PBEsol gives CoFe3 (P4/mmm) a magnetic moment per atom of 2.27 μB per atom. When CoFe3 (phase not stated) is measured, the saturation moment per atom is 2.5 μB (approximate peak value of Fe-Co alloys near this composition). LDA predicts that a sheet of TiPbPBr has a magnetic moment per atom of 0.00 μB per atom. PBEsol predicts that ordered V3Al0.5In0.5 (Pm-3) has a magnetic moment per atom of 0.26 μB per atom. PBE predicts that Pd6MnO8 (Fm-3m) (at the lattice parameters of Ni6MnO8) has a magnetic moment per atom of 0.18 μB per atom. r2SCAN gives CsZnVF6 (Imma) a magnetic moment per atom of 0.22 μB per atom. WC gives Mn2FeNi (P4/mmm) (-2.25% [110] uniaxial strain) a magnetic moment per atom of 1.86 μB per atom. PBE gives FeNi2Sn7 (Fmm2) a magnetic moment per atom of 0.10 μB per atom. PBE predicts that Ru4Mn (R-3m) (under 4.5 GPa pressure) has a magnetic moment per atom of 0.23 μB per atom. PBEsol predicts that NdO2 (Fm-3m) (under 4 GPa pressure) has a magnetic moment per atom of 0.67 μB per atom. HSE06 gives a sheet of CoNiO4 (+1% uniaxial strain along a shortest lattice vector) a magnetic moment per atom of 0.17 μB per atom. PBE gives TiCo2Mn (Fm-3m) a magnetic moment per atom of 1.24 μB per atom. PBEsol predicts that Ba3IrMn2O9 (R3m) ((0001) biaxial strain, ε = -3%) has a magnetic moment per atom of 0.07 μB per atom. r2SCAN predicts that Li4Co3OF8 (Cm) ((100) biaxial strain, ε = -2%) has a magnetic moment per atom of 0.56 μB per atom. WC gives TaFePtNi (P4mm) a magnetic moment per atom of 0.85 μB per atom. HSE06 gives V6O7F5 (C2) a magnetic moment per atom of 0.61 μB per atom. PBEsol gives EuGaO3 (C2/m) (ε = +1.6% along [100], all other strain components zero) a magnetic moment per atom of 1.20 μB per atom. LAK predicts that CuMnTe2 (R-3m) has a magnetic moment per atom of 1.01 μB per atom. r2SCAN gives Mn2OF5 (Pc) a magnetic moment per atom of 0.88 μB per atom. PBE gives VZrC2 (P4/mmm) (at the lattice parameters of HfZrC2) a magnetic moment per atom of 0.06 μB per atom. r2SCAN gives ScBa2Ni3O7 (Pmmm) (under 8 GPa pressure) a magnetic moment per atom of 0.22 μB per atom. r2SCAN predicts that Co3Ni (P6_3/mmc) has a magnetic moment per atom of 1.50 μB per atom. PBEsol gives Zr4Cr3N7 (C2/m) (-3% uniaxial strain along [100], other dimensions held) a magnetic moment per atom of 0.49 μB per atom. PBEsol gives spinel LiV2O4 ((001) biaxial strain, ε = -1.5%) a magnetic moment per atom of 0.38 μB per atom. LDA (VWN) gives Fe2PtPd (Cmmm) (at 8 GPa) a magnetic moment per atom of 1.56 μB per atom.